First-principles data

Within r2SCAN meta-GGA, ReP₂(101) surface (Pnnm, #58) is found to have a surface energy per unit area of 1.3 J/m2.
Within DFT (PBE), CsCl-type LaAg(210) surface (remark: perhaps lowered by a distortion) is found to have a surface energy per unit area of 0.9 J/m2.
Within DFT (PBE), LiOs(0001) surface (P6̄m2, #187) (same orientation, cut at a different position) is found to have a surface energy per unit area of 1.8 J/m2.
ScV₄(001) surface (P4/nmm, #129) was studied in DFT (PBE), where its surface energy per unit area equals 0.9 J/m2.
The (101) surface of CuTcO4 (I-4) was studied in r2SCAN+rVV10 (remark: may be polar), where its surface energy per unit area equals 0.4 J/m2.
Within r2SCAN meta-GGA, rock-salt hafnium nitride(100) surface is found to have a surface energy per unit area of 1.7 J/m2.
C15b LaMgNi₄(111) surface was studied in r2SCAN meta-GGA, where its surface energy per unit area equals 1.6 J/m2.
Within DFT (PBE), the (111) surface of LiPt2Sn (Fm-3m) is found to have a surface energy per unit area of 0.8 J/m2.
Within DFT (PBE), CaF2-type AuIn₂(331) surface is found to have a surface energy per unit area of 0.5 J/m2.
Pt₃P₂(121) surface (Pccn, #56) was studied in r2SCAN meta-GGA, where its surface energy per unit area equals 1.2 J/m2.
Within r2SCAN+rVV10, rock-salt scandium monocarbide(311) surface (same orientation, cut at a different position) is found to have a surface energy per unit area of 1.1 J/m2.
Within DFT (PBE), Ba₃GeO(110) surface (Pm3̄m, #221) (same orientation, cut at a different position) is found to have a surface energy per unit area of 0.7 J/m2.
Within r2SCAN meta-GGA, Mo₂N₃(100) surface (C2/m, #12) is found to have a surface energy per unit area of 2.6 J/m2.
NaPt₃O₄(111) surface (Pm3̄n, #223) was studied in r2SCAN+rVV10, where its surface energy per unit area equals 2.0 J/m2.
Within r2SCAN+rVV10, AuCu3-type YIn₃(211) surface (Pm3̄m, #221) is found to have a surface energy per unit area of 1.0 J/m2.
The (10-10) surface of Ba3PN (P63/mmc) was studied in r2SCAN+rVV10, where its surface energy per unit area equals 0.5 J/m2.
Within r2SCAN meta-GGA, YAgSn(101̄2) surface (P6₃mc, #186) is found to have a surface energy per unit area of 1.1 J/m2.
La₃Mg₃Ni₂Au(112̄0) surface (P6̄, #174) (different surface termination, without spin polarization) was studied in r2SCAN meta-GGA, where its surface energy per unit area equals 1.0 J/m2.
Within r2SCAN meta-GGA, Ba₃Cu₆Sn₂Sb₄(001) surface (I4/mmm, #139) is found to have a surface energy per unit area of 0.7 J/m2.
ScBe₅(202̄1) surface (P6/mmm, #191) was studied in r2SCAN meta-GGA, where its surface energy per unit area equals 2.5 J/m2.
Within r2SCAN+rVV10, Mg₂PoTe(112̄0) surface (P3m1, #156) is found to have a surface energy per unit area of 0.4 J/m2.
CaRuSi₃(101) surface (I4mm, #107) was studied in r2SCAN meta-GGA, where its surface energy per unit area equals 1.2 J/m2.
Within r2SCAN meta-GGA, the (201) surface of Th3Ge2 (P4/mbm) is found to have a surface energy per unit area of 1.3 J/m2.
Hg₃Te₂(101̄0) surface (P3̄m1, #164) was studied in r2SCAN meta-GGA (remark: perhaps lowered by a distortion), where its surface energy per unit area equals 0.1 J/m2.
Within r2SCAN+rVV10, the (001) surface of LaB2N3 (C2221) (another cut) (remark: may be polar) is found to have a surface energy per unit area of 2.7 J/m2.
Within DFT (PBE), the (100) surface of CoBe (Pm-3m) is found to have a surface energy per unit area of 2.6 J/m2.
Within r2SCAN+rVV10, LaPoF(101̄1) surface (P6₃/mmc, #194) is found to have a surface energy per unit area of 0.7 J/m2.
Within r2SCAN meta-GGA, simple cubic arsenic(100) surface is found to have a surface energy per unit area of 0.2 J/m2.
B₄AsP₃(211) surface (I4̄2m, #121) was studied in r2SCAN meta-GGA, where its surface energy per unit area equals 2.0 J/m2.
BaY₂Au₃Si₃(101̄3) surface (P6̄m2, #187) was studied in DFT (PBE), where its surface energy per unit area equals 0.9 J/m2.
NaAcTe₂(111) surface (Fm3̄m, #225) (same orientation, cut at a different position) was studied in r2SCAN+rVV10, where its surface energy per unit area equals 0.6 J/m2.
Ba₂ThN₂(112̄1) surface (P3̄m1, #164) was studied in r2SCAN+rVV10 (remark: perhaps lowered by a distortion), where its surface energy per unit area equals 0.5 J/m2.